| compound | case | method | remark | core-level C 1s binding-energy shift (relative to C bonded to 3 H and C in gaseous Sb(OEt)3) [eV] | final-state (screening) part of the C 1s shift (relative to C bonded to 3 H and C in gaseous Sb(OEt)3) [eV] |
|---|---|---|---|---|---|
| SiO2(101) (α-cristobalite, single SiOH: 4.9 nm⁻²) | C atom (in C5H14OSbSeSi; bonded to 3 H and C) of the adsorbed product of the step O-Sb(OEt)2* + Se(SiMe3)2 → O-Sb(OEt)(Se(SiMe3))* + SiMe3(OEt) (earlier: Sb(OEt)3 binds at O-H and loses OEt as EtOH), adsorbed at an areal density of 0.61/nm² | r2SCAN ΔSCF on r2SCAN+rVV10 geometries | not checked against measurements; the product may have lower forms; less sure, as electrons probably drifted into a level that the hole pulls down | -0.17 | -0.69 |